Calculated properties

r2SCAN+D3(BJ) gives the (101̄0) face of magnesium platinum gallium germanide (Mg₃PtGa₃Ge₂) [P6̄2m, hexagonal] (17.5 Å film) an electronic DOS in a window of about ±0.2 eV centered on the Fermi energy of 0.240 states/eV per atom.

HSE06+D3(BJ) gives a 2D slab of SbSe₂ [R3̄m, rhombohedral] (4 layers) an electronic DOS in a window of about ±0.2 eV centered on the Fermi energy of 0.563 states/eV per atom.

rev-vdW-DF2 predicts that a sheet of MoVSeTe3 [C2/m] (4 layers) has an electronic DOS in a window of about ±0.2 eV centered on the Fermi energy of 0.691 states/eV per atom.

SOGGA predicts that the (100) surface of Pt2CuZn [I4/mmm] (9.9 Å film) has an electronic DOS in a window of about ±0.2 eV centered on the Fermi energy of 0.359 states/eV per atom.

GGA-PBEsol predicts that gadolinium palladium antimonide (GdPdSb) [P6₃mc, hexagonal] has an electronic DOS in a window of about ±0.2 eV centered on the Fermi energy of 0.290 states/eV per atom, a spin polarisation of the electronic states near the Fermi level of -36.47 % and a maximum local spin moment of 6.973 μ_B.

HSE predicts that the (010) face of gold indium antimonide (Au₃In₂Sb) [Cmcm, orthorhombic] (3.7 Å film) has an electronic DOS in a window of about ±0.2 eV centered on the Fermi energy of 0.441 states/eV per atom.

r2SCAN+rVV10+SOC gives the (101̄0) face of zirconium niobium aluminum carbide (ZrNbAlC) [P3̄m1, trigonal] (8.3 Å film) an electronic DOS in a window of about ±0.2 eV centered on the Fermi energy of 0.539 states/eV per atom.

GGA-PBEsol gives the (001) surface of NiSi [Pmmn] (9.4 Å film) an electronic DOS in a window of about ±0.2 eV centered on the Fermi energy of 0.440 states/eV per atom.

HSE12s+SOC gives the (110) face of yttrium tungsten carbide (YWC₂) [Pnma, orthorhombic] (4.3 Å film) an electronic DOS in a window of about ±0.2 eV centered on the Fermi energy of 0.226 states/eV per atom.

vdW-DF-cx gives intermetallic CuInSn [R3̄m, rhombohedral] an electronic DOS in a window of about ±0.2 eV centered on the Fermi energy of 0.378 states/eV per atom.

r²SCAN predicts that the (001) face of indium metal [P4₁32, cubic] (4.0 Å film) has an electronic DOS in a window of about ±0.2 eV centered on the Fermi energy of 0.341 states/eV per atom.

mBEEF predicts that the (0001) face of intermetallic YZr₃ [P6₃/mmc, hexagonal] (7.8 Å film) has an electronic DOS in a window of about ±0.2 eV centered on the Fermi energy of 1.621 states/eV per atom.

r²SCAN gives a slab model of the (001) surface of calcium platinum arsenide (Ca₂PtAs₂) (about 10 Å thick (on the ordered crystal's own axes), with Sb for the outermost As) an electronic DOS in a window of about ±0.2 eV centered on the Fermi energy of 0.402 states/eV per atom.

DFT-LDA gives the (001) surface of ScRu4Sn6 [I-42m] (14.6 Å film) an electronic DOS in a window of about ±0.2 eV centered on the Fermi energy of 0.517 states/eV per atom.

HSE12s gives intermetallic RhPt₂Al₄ [R3̄m, rhombohedral] an electronic DOS in a window of about ±0.2 eV centered on the Fermi energy of 0.115 states/eV per atom.

GGA-PBEsol gives the (110) surface of Mg4Au3Ga [P4/mmm] (11.6 Å film) an electronic DOS in a window of about ±0.2 eV centered on the Fermi energy of 0.350 states/eV per atom.